Calculated properties

L21 MnPd₂In, biaxial ε_∥ = +1%, (001) plane
functional: DFT-PBEsol
volume: 15.7 Å³/atom

C₅H₇N₃O₃ in #14, under 2 GPa pressure
functional: HSE06+D3(BJ)
calculated band gap: 2.94 eV

TlNbO4 in P2/c
functional: revTPSS
mean electron effective mass: 0.85 m_e

Sc₂NiC₄ in #72
functional: SevenNet-l3i5 (machine-learned potential)
formation energy: -0.40 eV/atom

CaNiO in #131
functional: DFT (LDA)
volume: 13.6 Å³/atom

LiSc₄Ir₂ in #166
functional: DFT-r2SCAN
elastic constant C33: 132.2 GPa
elastic constant C44: 38.74 GPa
Poisson's ratio (Hill average): 0.389
longitudinal speed of sound in a polycrystal: 4.417 km/s
transverse speed of sound in a polycrystal: 1.884 km/s
elastic Debye temperature: 237.3 K

Co2Ni in Pnma
functional: vdW-DF2
net magnetic moment: 1.25 μB/atom

carbon dioxide-I, under 4 GPa pressure
functional: r2SCAN+D4
remark: doubtful
hole mass (harmonic mean over directions): 3.221 m_e